compound, symmetry, system, theory, result, measured
NaLa3I4, P6_3mc, -, HSE06 hybrid DFT, theoretical energy band gap 0.0 eV, -
Li2AuCl3, R-3m, compare: mixture, PBEsol against the same mixture, ΔE vs. competing-phase mixture (PBEsol) 45 meV/atom, -
CaMnCl4, I4_1/a, "double counting: following, kelvin: 600", PBEsol+DMFT at 600 K, DMFT average long-lived local moment per Mn atom 4.9 μB, -
LiSnTe2, R-3m, -, r2SCAN meta-GGA, formation enthalpy -0.6 eV atom⁻¹, -
RbLiS, P4/nmm, -, r2SCAN+rVV10, shear modulus G 17 GPa; E-modulus 43 GPa, -
Ca3Zn2Si4, P-62m, -, r2SCAN meta-GGA, shear modulus G 50 GPa; E-modulus 119 GPa, -
ZrCu, P4/nmm, -, r2SCAN meta-GGA, density ρ 7.42 g/cm³; signed distance to the hull of all other phases (positive above) 40 meV/atom; crystal binding energy relative to isolated atoms 4.92 eV atom⁻¹; density of states at the Fermi level 0.59 per eV per atom, "ZrCu (amorphous, metallic glass): density 7.33 g/cm³"
FeZrCl6, P-31c, -, r2SCAN+rVV10, Cl2 release energy 3.53 eV per molecule; weight fraction released as Cl2 in the first step 19.7 %, -
MgCO3 (magnesium carbonate), R32, -, optB86b-vdW, density ρ 2.86 g/cm³, "MgCO3 (R-3c): density 3.009 g/cm³ (298 K, X-ray)"
LiTaN2, I4_1/amd, spin polarization neglected, r2SCAN meta-GGA, formation enthalpy -1.3 eV atom⁻¹, -
W2Pt6In2P, P4/mmm, no spin, r2SCAN meta-GGA, theoretical energy band gap 0.0 eV, -
KInS2, R-3m, -, HSE06 hybrid DFT, theoretical energy band gap 3.0 eV, -
Fe2NiPt2, Imm2, -, r2SCAN meta-GGA, magnetic moment 1.6 μB per atom, -
LiLaS2, Cmmm, -, HSE06 hybrid DFT, formation enthalpy -2.0 eV atom⁻¹, -
LiCuF4, Cmc2_1, -, r2SCAN meta-GGA, average volume per atom 11 A^3/atom, -
ThNi8Si4B, I4/mcm, -, r2SCAN meta-GGA, average volume per atom 12 A^3/atom, -